First-principles data

hexagonal Hg2NBr
functional: r2SCAN+rVV10
worst-direction phonon thermal conductivity kph at 300 K (Boltzmann transport, r2SCAN): 1.71 W m-1 K-1
wave-like tunneling fraction of the lattice thermal conductivity at 300 K from r2SCAN with van der Waals corrections: 10 %
r2SCAN+vdW average phonon linewidth-to-frequency ratio at 300 K: 6.1 %
r2SCAN Boltzmann-transport lattice thermal conductivity anisotropy (highest/lowest direction) at 300 K: 1.71
r2SCAN BTE mean free path Λ50 at 50% thermal conductivity accumulation at 300 K: 12.8 nm
lattice contribution to the thermal conductivity at 300 K (directional average, single isotope per element, r2SCAN + BTE): 2.15 W m-1 K-1